First-principles data

Compound & Symmetry & System & Theory & Remark & Result \\
\hline
Al3Ir & P63/mmc & unsupported (11-20) film with a thickness of 0.64 nm, made, number of atomic layers: 3, T: 300 K, transport axis: [1-100] & DFT-r2SCAN & not checked against measurements & ballistic conductance per unit width for a Fermi level shift of -0.2 eV 4.04 G₀/nm; ballistic conductance per unit width for a Fermi level shift of -0.1 eV 4.23 G₀/nm; ballistic conductance per unit width for a Fermi level shift of +0.1 eV 4.26 G₀/nm; ballistic conductance per unit width for a Fermi level shift of +0.2 eV 3.94 G₀/nm \\
ZnO:Ce (P6₃mc) with [Ce] = 8.8×10²⁰ cm⁻³ (2.08% of Zn sites) & - & periodic array of neutral dopants, at the undoped r2SCAN lattice, site symmetry m & DFT-r2SCAN & the same calculation in HSE06 missed its lab check; another form is close in energy, and other methods may prefer it; the relaxation didn't fully converge & relative change in optical effective mass due to spin-orbit coupling for the undoped host with rigid bands at the same electron density 0.0 % \\
amorphous GaZnO_x (Ga/Zn = 1/1) & - & O atom (bonded to 1 Ga and 3 Zn; 3.87 Å from the defect) at an O vacancy holding one H (charge -1; as H on metal; the missing O was bonded to 2 Ga and 2 Zn; nearest metals Ga at 1.1 Å, Ga at 1.7 Å, Zn at 2.3 Å, Zn at 2.4 Å and Zn at 3.5 Å) & LAK on r²SCAN geometries & such values missed their lab check; a learned potential made the glass; metals trap two of the electrons & nuclear quadrupole coupling constant C_Q of ¹⁷O -2.99 MHz \\
H interstitial near the interface of SiO2 and Si0.5Ge0.5(001) strained to Si & - & 0.9 Å into the amorphous SiO2 from interface 2, bonded to 1 O at charge +1, bonded to 1 Si at charge -1, Fermi level at the VBM of Si0.5Ge0.5, against H2 molecules & DFT-r2SCAN & one site in one model; its rebonding leaves an atom further out short of a bond; not checked against measurements & E_f (q = 0) 1.16 eV \\
amorphous Ga2O3 & - & O atom (bonded to 3 Ga; 3.61 Å from the defect) at an O vacancy holding one H (charge +1; as H on metal; the missing O was bonded to 3 Ga; nearest metals Ga at 1.9 Å, Ga at 2.2 Å, Ga at 2.6 Å, Ga at 2.7 Å and Ga at 2.9 Å) & DFT-r2SCAN & not checked against measurements; a learned potential made the glass; without the cell's charged background, about 0.2 eV higher per unit of positive charge; with the core hole its sign may differ & initial-state oxygen 1s core-electron binding energy minus its mean value in the film without defects 0.03 eV; O 1s binding energy shift in the initial-state approximation, relative to the same atom without the defect 0.06 eV \\
amorphous In-Zn oxide (In:Zn = 2:1) & - & In atom (bonded to 5 O; to 6 O without the defect; 2.25 Å from the defect) at an O vacancy (charge +2; the missing O was bonded to 4 In and 1 Zn; nearest metals In at 2.3 Å, In at 2.3 Å, Zn at 2.4 Å, In at 2.4 Å and In at 2.5 Å) & DFT-r2SCAN & such values missed their lab check, which had only other elements; a learned potential made the glass & nuclear quadrupole interaction constant C_Q(¹¹⁵In) -227 MHz; EFG asymmetry parameter η 0.42 \\
H at an O vacancy site in amorphous In Hf oxide with In and Hf in the atomic ratio 5:1 & - & averaged across sites & HISS + transition-state theory with r²SCAN prefactors & a learned potential made the glass; not checked against measurements; in r2SCAN it would probably ionise first at some sites & log10 hopping rate [s⁻¹], metal-bound H to OH, lowest-E_a hop, charge state +1, 100 °C -5.2; log10 hopping rate [s⁻¹], metal-bound H to OH, lowest-E_a hop, charge state +1, 250 °C -0.1; log10 hopping rate [s⁻¹], metal-bound H to OH, lowest-E_a hop, charge state +1, 400 °C 2.9 \\
the reaction Ir(MeCp)(cod)* → Ir(MeCp)* + cod* on Ir(111) precovered with 0.6 (MeCp) per nm² & - & 1.61 nm² cell, cod: 1,5-cyclooctadiene & optB88-vdW//rev-vdW-DF2 & the same calculation in rev-vdW-DF2 missed its lab check on clean surfaces' barriers; DFT didn't follow the whole path; it binds differently on the clean surface; the clean surface's value is doubtful & E_TS(covered) − E_TS(clean), both relative to the gas phase 0.28 eV \\
Ga3AlP4 & P-43m & Be on Al's site, an ordered alloy & DFT-HSE06 & not checked against measurements & highest thermodynamically stable charge state 0.00 e; lowest stable charge state q -1 e \\
monoclinic HfO2 & - & Ba_Hf-V_O associate, O site in a shell of 3 Hf, mean radius 2.08 Å, charge states -1 and -2 with net moments of 1 μB and 0 μB respectively & DFT-HSE06 & - & (1-/2-) charge transition level above the VBM 5.17 eV; (1-/2-) charge transition level below the CBM 0.55 eV \\
reaction Ru(Me-amd)2(CO)2* + H* → Ru(Me-amd)(CO)2* + HMe-amd* on Ru(10-15) precovered with 11.8 H per nm² & - & 1.69 nm² cell, HMe-amd: N,N'-dimethylacetamidine, Me-amd: N,N'-dimethylacetamidinate & r²SCAN+rVV10//rev-vdW-DF2 & the same calculation in rev-vdW-DF2 missed its lab check on clean surfaces' barriers; an adsorbed state may be short-lived; the barrier may be far too high, as the path may not begin at the reactant's lowest pose; the barrier may be too low, as DFT didn't follow the whole path; DFT didn't follow the whole path & activation energy relative to the separately adsorbed reactants 2.46 eV \\
InAs (F-43m) with Ca on 6.25% of the In sites (1.1×10²¹ cm⁻³) & - & periodic array of neutral dopants, at the undoped r2SCAN+rVV10 lattice, no spin-orbit coupling & HSE06 on r²SCAN geometries & not checked against measurements & doping-induced shift of the lowest level of the split conduction band edge -2.226 eV; fraction of conduction-band-edge spectral weight in the lowest of the split levels 7 %; ΔE_C on doping, 2nd-lowest sublevel of the split edge 0.253 eV; spectral weight of the second-lowest CBM-derived level 87 % \\